HfPdGe (P2_1/m, no. 11), r2SCAN structure, axes b < a < c | r²SCAN+SOC + Boltzmann transport with a constant relaxation time (remark: the same calculation in r2SCAN missed its lab check on Hall coefficients for a constant mean free path; so anisotropic that a polycrystal's value can lie far from the mean) | directionally averaged low-field Hall coefficient R_0 at T = 295 K 9.28 ×10⁻¹⁰ m³/C